Simulation summary

Al(CH3)3Cl* + Rh(PF3)2* → Rh(CH3)(PF3)2* + Al(CH3)2Cl* on Rh(111) by RPBE//rev-vdW-DF2 (remark: this method puts whole depositions too far uphill; a pose with a barely broken bond is lower) -> reaction energy (each species adsorbed separately) -0.65 eV
silicon–oxygen bond rupture by HF2⁻ together with NH4⁺ in water for the Si(CH3)(OH)2–OSiH3 cluster representing a low-k organosilicate, 1 M pre-complexed etchant, +3 explicit H2O, associative route by ωB97M-V/C-PCM//B3LYP-D4 (remark: this method missed its lab check) -> Gibbs energy of the reactant complex relative to the separated reactants (25 °C) 25.7 kJ/mol, Gibbs energy of the first transition state relative to the separated reactants (Si-F forms, 25 °C) 79.8 kJ/mol, Gibbs energy of the intermediate relative to the separated reactants (adduct, 25 °C) 49.0 kJ/mol, Gibbs energy of the second transition state relative to the separated reactants (Si-O breaks and H transfer, 25 °C) 59.8 kJ/mol, Gibbs energy of the product complex relative to the separated reactants (25 °C) 11.0 kJ/mol
reaction 12 TiAl(s) + AlH(CH3)2(g) → 13/2 TiAl2(s) + 7/2 TiH2(s) + 2 TiC(s) by optB88-vdW//rev-vdW-DF2 (remark: this method missed its lab check, putting depositions too far uphill) -> electronic reaction energy -7.54 eV, reaction free energy with each gas at 1 bar (200 °C) -6.17 eV, reaction free energy with each gas at 1 bar (300 °C) -5.82 eV, reaction free energy with each gas at 1 bar (400 °C) -5.48 eV
the gas-phase reaction SO2Cl2 → SO2Cl + Cl by a collision-limit estimate on ωB97M-V//PBE0-D3(BJ) (remark: not checked against measurements) -> log10 of an upper bound on the high-pressure rate constant in s⁻¹ (200 °C) -10.2, log10 of an upper bound on the high-pressure rate constant in s⁻¹ (300 °C) -5.3, log10 of an upper bound on the high-pressure rate constant in s⁻¹ (400 °C) -1.9